formula & symmetry & case & method & result & measured \\
\hline
monoclinic LiPS2 & C2/c & - & HSE06+D3 & volume 18.9 Å³ per atom & - \\
ZnBeSi4O10 & P2 & - & r²SCAN & net magnetic moment 0.00 μB per atom & - \\
cubic Fe3Si & Pm-3m & transition: Curie & PBE linear response, Monte Carlo & Curie temperature by linear response 777 K & Fe3Si (DO3, Fm-3m): Curie temperature 839 K \\
cubic ThHg & Pm-3m & - & r²SCAN & calculated band gap 0.00 eV & - \\
In2SiF6 & Fm-3m & - & HSE & calculated least direct gap 4.89 eV; density 3.85 g/cm³; energy above competing phases 7 meV/atom & - \\
orthorhombic MnSn2F6 & Ccc2 & - & r²SCAN & largest atomic moment 4.24 μB; magnetisation 0.00 T; lead of parallel spins over the best other order -10 meV per magnetic atom & - \\
cubic Sc2BeZn & Fm-3m & - & r2SCAN with the coupling to phonons & Sommerfeld coefficient γ in r2SCAN 9.06 mJ/(mol K²) & - \\
trigonal LiCaCu2As2 & P-3m1 & - & r²SCAN & formation energy -0.69 eV per atom & - \\
D022 TaAl3 & - & - & GGA-PBEsol & phonon-limited resistivity at 300 K along the best direction 23.39 μΩ cm; ratio of the highest to the lowest resistivity by direction 1.01; phonon-limited resistivity at 77 K by Ziman's formula 2.09 μΩ cm; rise of the phonon-limited resistivity with temperature at 300 K 0.412 % per K; Drude lifetime of the electrons at 300 K 52.0 fs; plasma energy in PBEsol 2.00 eV & - \\
hexagonal KNi2In9 & P6/mmm & - & r2SCAN, from the optical spectrum & plasma energy of the free electrons 3.95 eV & - \\
rhombohedral Al2S3 & R-3c & - & HSE & calculated band gap 3.37 eV & Al2S3 (wurtzite): band gap 4.1 eV (298 K) \\
tetragonal Pt2ZnIn2Sn & P-4m2 & wavelength: 633, thickness: 10 & r2SCAN, from the optical spectrum & plasma energy of the free electrons 7.08 eV & - \\
wurtzite-stannite Ag2ZnGeS4 & - & - & r2SCAN+rVV10 & density 4.74 g/cm³; energy above competing phases 13 meV/atom; cohesive energy 3.51 eV/atom & Ag2ZnGeS4 (tetragonal): density 4.6799 g/cm³ (calculated from X-ray lattice parameters) \\
monoclinic S3O8 & Cm & - & r2SCAN+rVV10 & formation energy -1.09 eV per atom & - \\
orthorhombic Rb2Be2Si2O7 & Pnn2 & - & HSE & calculated least direct gap 6.23 eV & - \\
monoclinic P4S5 & P2_1/m & - & r²SCAN & formation energy -0.18 eV per atom & P4S5 (P21): formation enthalpy -0.351 eV/atom (298 K) \\